Q: What does LAK on r2SCAN geometries give for an O atom (bonded to 2 In and 1 Ga; 3.51 Å from the defect) at an O vacancy (charge +2; the missing O was bonded to 1 In, 1 Ga and 1 Zn; nearest metals Zn at 1.7 Å, Ga at 1.9 Å, In at 2.3 Å, Ga at 3.5 Å and Ga at 3.8 Å) in amorphous In-Ga-Zn oxide (In:Ga:Zn = 2:3:1) (remark: such values missed their lab check; a learned potential made the glass)?
A: The ¹⁷O quadrupolar coupling constant C_Q is 4.48 MHz.

Q: What does r2SCAN give for a Zn atom (bonded to 4 O at 1.95 to 2.08 Å) (the higher in coupling of 2 such) in amorphous Ga-Zn-O with Ga:Zn = 1:5 (melt-quench model no. 5, without defects) (remark: such values missed their lab check; a learned potential made the glass)?
A: The ⁶⁷Zn quadrupolar coupling constant C_Q is 19.3 MHz and the quadrupole asymmetry parameter η is 0.72.

Q: What does HSE06 give for In replacing Hf (In_Hf) in hafnium oxide HfO2 (#29) (spin state with total moment 2 μB for defect charge +1 and 1 μB for defect charge 0) (remark: the same atoms are lower as another defect)?
A: The offset ΔQ of the potential energy curve minima for charge states +1 and 0 is 3.18 amu^½ Å and the maximum atomic displacement between charge states +1 and 0 is 0.15 Å.

Task: estimate the ωB97M-V/C-PCM//B3LYP-D4 result for H3O⁺-assisted cleavage of the Si–O bond by H3PO4 in water for the Si(OSiH3)3-OSiH3 cluster model of SiO2 (1 M pre-complexed etchant, +3 explicit H2O, associative route) (remark: this method missed its lab check).
Answer: Gibbs energy of activation at 25 °C taken as the largest increase from the reactants or any preceding minimum 92.4 kJ/mol and log10 of the reaction rate per bond in 1/s from the Eyring equation at 25 °C with the preassociated etchant complex at 1 M -3.4

Task: estimate the RPBE//rev-vdW-DF2 result for CNH* → NH* + C* on an Si-terminated (210) surface of HfSi, with the axis convention b < c < a (remark: not checked against measurements; the surface itself rearranges).
Answer: reaction energy for separately adsorbed reactants and products -0.46 eV

Q: What does harmonic transition-state theory on RPBE//rev-vdW-DF2 give for the reaction Ti(N(CH3)2)CpN* → Ti(N(CH3)2)(Cp)* + N* on N/Ti-terminated TiN(100)?
A: The log10 of the forward rate constant in s⁻¹ at 200 °C is -15.8, the log10 of the forward rate constant in s⁻¹ at 300 °C is -10.7, the log10 of the forward rate constant in s⁻¹ at 400 °C is -7.1 and the log10 of the reverse rate coefficient in s⁻¹ per surface site at 300 °C, for unit coverages of the reacting species is 10.9.

Q: What does r2SCAN give for sphalerite-structure GaN:(Sr,Ge) with 16.7 at.% Sr and 16.7 at.% Ge relative to all cations (relaxed lattice parameters and positions (zero stress), one Ga32Sr8Ge8N48 SQS, no configurational averaging) (remark: not checked against measurements)?
A: The unit-cell edge length a is 4.660 Å.

Task: estimate the PBEsol in Quantum ESPRESSO on r2SCAN+rVV10 geometries result for a (001) slab of Hf0.5Zr0.5O2 in the polar orthorhombic Pca2_1 phase between the NiO2 faces of shorted LaNiO3(001) electrodes (8 cation planes thick, ordered alloy, cubic perovskite LaNiO3 strained to fit the film, abrupt single-domain model, polarization counted from cubic fluorite) (remark: the same calculation in HSE06 missed its lab check; the electrode is strained by up to 6.2%; an electrode reconstructed; a band edge is near the Fermi level in r2SCAN+rVV10, so carriers may spill into the film).
Answer: electron Schottky barrier height with polarization pointing away from the interface 3.91 eV, n-type SBH (polarization into the interface) 3.89 eV, hole barrier height for polarization directed away from the interface 0.15 eV and Φ_p (P pointing toward the interface) 0.16 eV

Q: What does r2SCAN give for an extra Ge atom in porous organosilicate glass (SiCOH) with two methyl groups to three Si (charge 0, mean over cells) (remark: the glass is a bond-switching model)?
A: The Bader charge of Ge at the highest-energy point of the migration path is 0.24 e, the N↑ − N↓ at the saddle point of migration is 0.0 μ_B, the NN distance of Ge (migration transition state, TS) is 1.70 Å and the strain energy of the amorphous host at the migration saddle point is 1.17 eV.

Q: What does HSE06 ΔSCF on r2SCAN+rVV10 geometries give for a C atom (in a molecule with no bond to the surface; bonded to 3 H and C) of intact adsorbed BuPO3H2 on trimethylsilylated α-cristobalite SiO2(101) (2.4 OSiMe3/nm², 2.4 OH/nm²) (0.61 nm⁻² coverage) (remark: its lab check passed, but had no case like this; one of several forms of this termination)?
A: The E_B(C 1s) (adsorbate-free surface E_vac = 0, calibrated to one experimental line) is 290.10 eV.

Task: estimate the RPBE on r2SCAN geometries result for the recoil ejection of Ru from the surface of initially bare Ru(0001), then modified (added O: 7.9 per nm²) (kick along the outward normal to the Ru atom, which has 9 Ru-Ru and 2 Ru-O bonds to the surface and lies 1.16 Å below the highest atom, 0.76 nm² cell at 0 K) (remark: the same calculation in r2SCAN missed its lab check on differences between elements' cohesive energies).
Answer: single-point removal energy of neutral Ru with no geometry optimization 8.00 eV

Q: What does RPBE//rev-vdW-DF2 give for CH2N* → HCN* + H* on Co/Si-terminated CoSi2(110) (remark: not checked against measurements)?
A: The reaction energy for separately adsorbed reactants and products is 0.56 eV.

Q: What does r2SCAN with half a core hole give for a hydroxyl's O at interstitial H (charge +1) in low-density a-InGaZnO4 model with ρ = 5.53 g·cm⁻³ (remark: such values missed their lab check; a learned potential made the glass; some sites aren't minima in HSE06; some sites include a lasting rearrangement of the glass)?
A: The first-moment (centroid) shift ΔE of the O K-edge absorption versus the same atom in the defect-free host, mean for the 5 sites coordinated to 2 In and 1 Zn is 1.41 eV, the shift of the O K-edge absorption centroid relative to the same atom without the defect, mean over the 3 sites bonded to 3 In is 1.63 eV, the first-moment (centroid) shift ΔE of the O K-edge absorption versus the same atom in the defect-free host, mean for the 4 sites coordinated to 1 In and 1 Ga is 1.29 eV and the mean change in the first moment of the O K-edge absorption spectrum of each atom on introducing the defect, over the 3 O atoms bonded to 1 In, 1 Ga and 1 Zn is 1.43 eV.

Q: What does ωB97X-D3(BJ) give for gaseous Ru(OH)2(CO)3?
A: The electric dipole moment is 3.42 D.

Q: What does HSE06 give for hydrogen interstitial near the heterointerface of an amorphous Al2O3 film on amorphous SiO2 (4.3 Å from interface 2 in a-SiO2, bonded to 1 O for q = +1 and to 1 Si for q = -1) (remark: one site in one model; its depth differs with its charge; this method missed its lab check)?
A: The ε(+1/-1) − E_VBM, a-Al2O3 is 4.10 eV, the (+1/-1) charge transition level below the CBM of amorphous Al2O3 is 1.34 eV, the ε(+1/-1) − E_VBM, a-SiO2 is 4.59 eV and the (+1/-1) charge transition level below the CBM of amorphous SiO2 is 2.88 eV.

Q: What does binary-encounter-Bethe (BEB) theory on G0W0 levels//ωB97X-D3(BJ) give for gaseous WOCl4(OH2) (name: aquatetrachlorooxotungsten) (remark: not checked against measurements)?
A: The Maxwellian electron-impact ionization rate coefficient at T_e = 2 eV is 3.7e-16 m³/s, the Maxwellian electron-impact ionization rate coefficient at T_e = 3 eV is 3.7e-15 m³/s, the Maxwellian electron-impact ionization rate coefficient at T_e = 5 eV is 2.7e-14 m³/s and the Maxwellian electron-impact ionization rate coefficient at T_e = 10 eV is 1.5e-13 m³/s.